First-principles data

crystal  system  theory  result
initially bare Ge(100), with buckled dimers (p(2×2)), then modified (added HF: 6.3 per nm²)  recoil ejection of GeF2 from the surface, kick along the outward normal to the group GeF2 as a whole, which has 2 Ge-Ge bonds to the surface and whose Ge lies 3.38 Å below the highest atom, 1.28 nm² cell at 0 K, one trajectory after a recoil of 3.928 eV  r²SCAN molecular dynamics  maximum substrate atom displacement at the moment of GeF2 escape 2.48 angstrom
clean Si(100)-p(2×2) (buckled dimers) + 6.8 HBr/nm²  recoil ejection of SiBr3(SiH) from the surface, kick along the outward normal to the group SiBr3(SiH) as a whole, which has 2 Si-Si bonds to the surface and whose Si lies 3.10 Å below the highest atom, 1.18 nm² cell at 0 K, one trajectory after a recoil of 7.341 eV  r²SCAN molecular dynamics  maximum substrate atom displacement at the moment of SiBr3(SiH) escape 0.54 angstrom